{"compound": "RbFeTi3O8", "space_group": "Cm", "method": "r2SCAN+U", "formation energy [eV/atom]": -2.87}
{"compound": "orthorhombic CaB2C6", "space_group": "Amm2", "method": "r2SCAN+rVV10", "formation energy [eV/atom]": -0.20}
{"compound": "tetragonal Hf2CN", "space_group": "P4/mmm", "method": "r²SCAN", "formation energy [eV/atom]": -1.56}
{"compound": "orthorhombic Ag4Au3", "space_group": "Immm", "method": "r²SCAN", "formation energy [eV/atom]": -0.07}
{"compound": "orthorhombic Sr2CaSn5", "space_group": "Cmcm", "method": "r²SCAN", "formation energy [eV/atom]": -0.60}
{"compound": "orthorhombic lutetium nickelate (LuNiO3)", "space_group": "Pnma", "method": "r²SCAN", "formation energy [eV/atom]": -2.50}
{"compound": "monoclinic Sr2DyTaO6", "space_group": "P2_1/c", "method": "r2SCANh", "formation energy [eV/atom]": -3.49}
{"compound": "monoclinic W17O47", "space_group": "P2/m", "method": "r2SCAN+U", "formation energy [eV/atom]": -2.18}